First-principles data

monoclinic Au5Ag4In3 (Cm), neutral In monovacancy (next to 3 Ag, 5 Au and 4 In), 36-atom cell, μi = μi(pure element) | PET-OMat-S (machine-learned potential) | formation enthalpy: 0.53 eV
AuCu2InS4 (I-42m), neutral Cu vacancy, 32-atom cell, from the pure elements | HSE06 (remark: doubtful: it includes the strain energy of another functional's geometry) | formation enthalpy: 2.06 eV